Simulation summary

r²SCAN+rVV10 gives polar orthorhombic (Pca21) HfO2 with Si on 6.25% of the cation sites (clamped to the polar phase's (001) plane at 0% biaxial strain, in its own lowest orientation, one quasi-random Hf30Si2O64 cell) a cell volume normalised by the number of cation sites of 32.96 Å3 and a mean in-plane stress (tensile positive) of 0.1 GPa.
HSE06 on r²SCAN+rVV10 geometries predicts that silicon-doped tetragonal-phase ZrO2 (P42/nmc), doping level 6.25% of cation sites (σ = 0, single SQS configuration, Zr30Si2O64) (remark: not checked against measurements) has a computed bandgap (counting any defect levels) of 5.73 eV.
optB88-vdW//rev-vdW-DF2 gives SiClOC(CH3)(CHC(CH3)(O))* → acac* + SiCl* on the Si-terminated CoSi2(111) surface (acac: acetylacetonate) (remark: the same calculation in rev-vdW-DF2 missed its lab check) a barrier height from the adsorbed reactant to the transition state of 1.01 eV.
DFT-PBEsol gives H migration by the interstitial mechanism in C (space group Fd-3m) (path: the lowest for long-range travel, charge -1) a migration barrier of 2.22 eV.
scalar-relativistic Hartree-Fock predicts that the Ga–Ta pair (neutral atoms, isolated) (lowest potential curve found, separated-atom asymptote set to zero) (remark: not checked against measurements) has an interaction energy at a separation of 0.35 Å of 7913.5 eV, an interaction energy at a separation of 0.4 Å of 5337.9 eV, an interaction energy at a separation of 0.45 Å of 3735.0 eV, an interaction energy at a separation of 0.5 Å of 2683.6 eV, an interaction energy at a separation of 0.6 Å of 1433.4 eV and an interaction energy at a separation of 0.7 Å of 780.8 eV.
ωB97M-V with measured sublimation enthalpies gives the reaction MoO2(acac)2(g) + 7/4 CO(g) → Mo(s) + 7/4 CH3CHCHC(CH3)O(g) + 3 CO2(g) (acac: acetylacetonate) (remark: this method missed its lab check) a ΔH_r at 298 K of -0.77 eV.
DD-PBE0 on HSE06 geometries gives a pair made of the oxygen interstitial and a fluorine-for-carbon substitution (O_i–F_C) in 4H-SiC (4H polytype, charge 0, spin 1/2, on the quasi-cubic site of C, about Cs symmetry, nucleus: Si with 1 F at 1.77 Å and 3 C at 1.84 to 1.85 Å, with the most spin, mean of 2 alike) (remark: probably depends on the cell's size; the isotropic part lacks core polarization) a Si-29 contact hyperfine constant of -48.5 MHz and a ²⁹Si dipolar hyperfine coupling T (A∥ = a_iso + 2T) of -19.3 MHz.
LAK ΔSCF on r²SCAN geometries gives an O atom (neighbours Ga at 1.85 Å (which has 4 O), Zn at 1.89 Å (4 O), In at 2.10 Å (5 O)) in low-density non-crystalline InGaZnO4 (mass density 5.53 g/cm³) (defect-free quenched configuration #3) (remark: not checked against measurements; a learned potential made the glass) an O 1s XPS binding energy shift vs. the mean over O atoms in the defect-free film of -0.18 eV.
RPBE//rev-vdW-DF2 predicts that CHCHCHCH on Si-terminated h-MoSi2(10-11) (remark: the same calculation in rev-vdW-DF2 missed its lab check) has an energy of formation from CH4(g) and H2(g) of 5.25 eV.
ωB97M-V//ωB97X-D3(BJ) gives the gas-phase dissociation Rh(C5Me5)(CO) → Rh(CO) + C5Me5 (remark: not checked against measurements; a ground state's spin is unsure) a dissociation energy at 0 K of 2.77 eV.
ωB97M-V//ωB97X-D3(BJ) predicts that the reaction SiF⁺(g) → Si(g) + F⁺(g) (remark: not checked against measurements) has a ΔE_diss(0 K) of 16.40 eV.
DD-RSH-CAM predicts that the hydrogen interstitial (H_i) in rhombohedral BaTiO3 (remark: a lower state may be missing; a further charge may be stable; not checked against measurements) has a maximum stable charge state of 1 e and a lowest stable charge state q of 0.00 e.
DFT-r2SCAN predicts that Al (fcc) GB Σ9 (111)/(-1-15) (asymmetric tilt about [1-10]) (remark: this method missed its lab check) has an interfacial energy of the grain boundary of 0.54 J m-2 and an interfacial excess volume per unit area of 0.30 Å.
harmonic transition-state theory on rev-vdW-DF2 predicts that cyclo[CCH(O)CHCHCH]* → CCHCHCHCHO* on Rh(211) (remark: this method missed its lab check on barriers) has a lg(k_fwd/s⁻¹) at 200 °C of 5.9, a lg(k_fwd/s⁻¹) at 300 °C of 7.3, a lg(k_fwd/s⁻¹) at 400 °C of 8.3 and a log₁₀ of the backward rate constant k_b (s⁻¹) at 300 °C of -1.9.
RPBE//rev-vdW-DF2 predicts that cyclo[C(C(C)(CH3))CHCHC(CO)CHCH]_ad → cyclo[C(C(C)(CH3))CHCHC(C)CHCH]_ad + O_ad on the (10-11) surface of Ru has a barrier height from the adsorbed reactant to the transition state of 1.02 eV.
ωB97M-V//ωB97X-D3(BJ) gives H⁺ elimination from SiH(NH2)⁺ in vacuum to yield Si(NH2) (remark: not checked against measurements) a ΔE_diss(0 K) of 8.22 eV.
rev-vdW-DF2//r²SCAN+rVV10 gives the reaction Ru(C6H6)(chd) → Ru(chd)* + C6H6* (Ru(C6H6)(chd) = (benzene)(1,3-cyclohexadiene)ruthenium) at a full inhibitor layer of acetic acid (bound by AcOH → C2H3O2* + ½ H2; 5.6 per nm²) on pristine (100) surface of TiN (1.78 nm² surface unit cell) (remark: not checked against measurements; from a constrained structure, not a true saddle) an apparent barrier (transition state vs. separated reactants) of 5.91 eV, an activation energy from the adsorbed state of 6.34 eV and a ΔE_TS, inhibited minus uninhibited surface, each at its best site of 6.60 eV.
PBE0-D3(BJ)/SMD//B3LYP-D4 gives the splitting of the silicon–chlorine bond of Si(SiH3)3–Cl (a cluster mimicking silicon etched with a halogen) by solvent water with assistance from NH3 (3 extra explicit H2O, [etchant] = 1 M, associative pathway) (remark: this method missed its lab check) a G_rel of the reactant complex (RC) at 25 °C, with the infinitely separated reactants set to zero of 27.3 kJ/mol, a Gibbs free energy change for forming the intermediate adduct from the separated reactants at 25 °C of 21.7 kJ/mol and a G(product complex) − G(separated reactants) at 25 °C of -43.2 kJ/mol.
ωB97X-D3(BJ) predicts that gaseous MoMe2 (name: dimethylmolybdenum) has a zero-point vibrational energy of 1.868 eV.
ωB97M-V//PBE0-D3(BJ) gives the gas-phase reaction AlH2(Me-amd) → AlH2(CH3) + CH3NCNCH3 (Me-amd: N,N'-dimethylacetamidinate) (remark: this method missed its lab check on main-group barriers; the saddle lies below the separated products; a bond opens before this saddle, over an unknown barrier) a ΔH‡(298 K), single step of 255.0 kJ/mol.
r²SCAN with spin–orbit coupling gives Li2La2Si3 (space group Cmcm) (relaxed using the r2SCAN functional, a the shortest axis and b the longest) a specific Sharvin conductance, (001) plane of 0.102 ×10¹⁵ S/m², a specific Sharvin conductance, (100) plane of 0.0981 ×10¹⁵ S/m², a specific Sharvin conductance, (010) plane of 0.0568 ×10¹⁵ S/m², a specific Sharvin conductance, (110) plane of 0.0974 ×10¹⁵ S/m², a specific Sharvin conductance, (101) plane of 0.100 ×10¹⁵ S/m² and a specific Sharvin conductance, (011) plane of 0.0983 ×10¹⁵ S/m².
PBEsol + transition-state theory with r²SCAN vibrations predicts that Al_ad on Al/Li-terminated L1_2-Al3Li(110) (surface atoms displaced to the lowest-energy structure found in the as-cut cell) (remark: the same calculation in r2SCAN missed its lab check on pure metals' adatoms; its lowest form is Al on Li's site plus Li adatom; this form of the face wouldn't be stable in equilibrium) has a log10 D_defect (cm²/s) at 300 °C, ⊥ [001] of -6.2, a base-10 logarithm of the surface mass-transport coefficient δD in cm³ s⁻¹ across [001] at 100 °C, stoichiometric material of -20.8, a base-10 logarithm of the surface mass-transport coefficient δD in cm³ s⁻¹ across [001] at 300 °C, stoichiometric material of -16.7 and a base-10 logarithm of the surface mass-transport coefficient δD in cm³ s⁻¹ across [001] at 400 °C, stoichiometric material of -15.5.
PBEsol ΔSCF on r²SCAN+rVV10 geometries gives a Si atom (in F2Si; bonded to 2 F, and to N and Si of the surface) of reacted SiF2 (turned into F2H2NSi (with NH2 from the slab, on Si)) on β-Si3N4(0001) surface with 6.0 NH2 and 6.0 NH groups per nm² (at a coverage of 0.67/nm²) (remark: its lab check passed, but had no case like this; other products may be lower) a Si 2p3/2 core-electron binding energy (CEBE) from the adsorbate-free substrate's vacuum level on a scale anchored to one measured line of 105.83 eV and a Si 2p3/2 chemical shift referenced to the substrate's own Si 2p3/2 line of 1.28 eV.
transition-state theory on rev-vdW-DF2//r²SCAN+rVV10 gives bis(cyclopentadienyl)dihydridomolybdenum adsorbed on a full inhibitor layer of (dimethylamino)trimethylsilane (bound by SiMe3(NMe2) + H* → SiC3H9* + C2H7N; 2.8 per nm²) on non-crystalline SiO2 with 4.1 surface OH groups per square nanometer (1.45 nm² surface unit cell) (remark: not checked against measurements; one patch of a glass that a learned potential made; the slab has a lower form; with estimated vibrations) a log10 of the rate coefficient for molecular desorption in s⁻¹ at 150 °C of 12.2.
ωB97X-D3(BJ) predicts that gaseous RuClBr2⁻ (quintet, anion of: dibromochlororuthenium) has a q_Hirshfeld(Ru) of 0.26 e, a q_Hirshfeld(Cl) of -0.42 e, a Hirshfeld charge per Br atom of -0.42 e, a Hirshfeld spin population on the Ru atom of 3.27, a Hirshfeld spin population on the Cl atom of 0.24 and a spin population (Hirshfeld) of each bromine atom of 0.24.
r²SCAN+rVV10 gives the etch step (*Ge)2(*GeCl)GeCl + H2O(g) → (*Ge)2GeCl(OH) + *GeHCl (H2O breaking the Ge-Ge dimer bond) on germanium (100) surface in the 2×1 reconstruction with one chlorine atom at each end of every dimer (1.28 nm² supercell) a Ge-O distance at the transition state (a bond that the reaction forms) of 1.89 Å, a Ge-H distance at the transition state (a bond that the reaction forms) of 1.77 Å, an oxygen–hydrogen separation in the transition state for the bond that breaks of 1.23 Å, a scissile Ge–Ge bond length in the transition-state geometry of 3.60 Å and a lower limit for the imaginary reaction-coordinate frequency of the activated complex of 725 1/cm.
ωB97M-V//ωB97X-D3(BJ) gives the gas-phase dissociative ionization e⁻ + SiF2ClBr → SiF2Br⁺ + Cl + 2 e⁻ (remark: not checked against measurements) a thermodynamic energy threshold E_thr at 0 K of 13.22 eV.
r²SCAN+rVV10 predicts that 1H-MoS2 monolayer, free-standing, with one top-side S point vacancy and one Pd atom (adatom site after deposition from below) (remark: this method missed its lab check) has a z − z_mid, with z_mid the mid-plane of the sheet of -2.81 Å.
ωB97M-V//PBE0-D3(BJ) predicts that the gas-phase reaction TiCl3(hfac) → TiCl3 + hfac (hfac: hexafluoroacetylacetonato) (remark: not checked against measurements; unsure, as CCSD(T) disagrees) has a bond dissociation enthalpy at 298 K of 338.5 kJ/mol, a Δ_rG (298 K, 1 bar) of 275 kJ/mol, a Δ_rG (500 K, 1 bar) of 230 kJ/mol and a Δ_rG (700 K, 1 bar) of 186 kJ/mol.
PBEsol with a finer k-mesh on r²SCAN+rVV10 geometries gives a shorted FeCAP made of (001)-oriented Pca21 Hf0.5Zr0.5O2 and (111)-oriented, titanium-terminated TiN electrodes (monodomain ordered-alloy film 8 cation layers thick, rock-salt TiN strained into registry with it, atomically sharp interfaces, cubic fluorite taken as zero polarization, O added to the top interface at 1/6 per outermost cation, P_up state (toward the top electrode)) (remark: the same calculation in HSE06 missed its lab check; sensitive to spin) an n-type SBH (polarization away from the interface) of 0.72 eV, a Schottky barrier for electrons Φ_Bn (P toward the contact) of 0.74 eV, a p-type Schottky barrier with polarisation pointing away from the interface of 3.31 eV and a hole barrier height for polarization directed toward the interface of 3.29 eV.
ωB97M-V//ωB97X-D3(BJ) gives gaseous Si(NH2)(OMe) (name: amido(methoxo)silicon) (remark: not checked against measurements) an IP_vert of 8.93 eV and an adiabatic IE of 8.39 eV.
B2GP-PLYP-D3(BJ)//ωB97X-D3(BJ) predicts that the process SnO(OH)2(g) + e⁻ → Sn(OH)2(g) + O⁺(g) + 2e⁻ (remark: not checked against measurements) has a thermodynamic energy threshold E_thr at 0 K of 16.01 eV.